Computed values

- NaCu2CoF6 (space group P1): r2SCAN+U density of states at the Fermi level 0.27 per eV per atom
- Ta4CoB (space group P4/mcc): r2SCAN meta-GGA density of states at the Fermi level 0.65 per eV per atom
- CuCo2Se4 (space group C2/m): r2SCAN meta-GGA density of states at the Fermi level 0.41 per eV per atom
- La4CSb2 (space group I4/mmm): r2SCAN+rVV10 density of states at the Fermi level 0.81 per eV per atom
- TbCu4Al8 (space group I4/mmm): r2SCAN meta-GGA density of states at the Fermi level 0.25 per eV per atom
- Ge5As2Te8 (space group C2/m): r2SCAN+rVV10 density of states at the Fermi level 0.26 per eV per atom
- Sc7Rh2Te2 (space group Imm2): r2SCAN meta-GGA density of states at the Fermi level 0.74 per eV per atom
- NbMnAs2 (space group Pnma): r2SCAN meta-GGA density of states at the Fermi level 0.26 per eV per atom
- ZrNb2Mo (space group P4/mmm): r2SCAN meta-GGA density of states at the Fermi level 1.14 per eV per atom
- Y5CuAu4 (space group P4/mmm): r2SCAN meta-GGA density of states at the Fermi level 0.51 per eV per atom
- BaMg2PtZn (space group I4mm): r2SCAN meta-GGA density of states at the Fermi level 0.50 per eV per atom
- Ca2SnSbN (space group P4/mmm): r2SCAN meta-GGA density of states at the Fermi level 0.21 per eV per atom